sapphire (alumina), vacancy–Si defect pair (VAl–SiAl), charge -1, spin 1/2, about C1 symmetry, nucleus: Al with 6 O at 1.86 to 1.94 Å, 1.89 Å from the atom with the most spin by PBEsol on HSE06 geometries => quadrupole coupling eQVzz/h of ²⁷Al -2.92 MHz, net spin on the atom (in its Voronoi cell) -0.003 electrons
2H-aluminum nitride, C at the N position (CN), charge 0, spin 1/2, about Cs symmetry, nucleus: Al with 3 N at 1.87 to 1.89 Å and 1 C at 2.03 Å, 2.03 Å from the atom with the most spin by PBEsol on HSE06 geometries => quadrupole coupling eQVzz/h of ²⁷Al 7.27 MHz, net spin on the atom (in its Voronoi cell) 0.068 electrons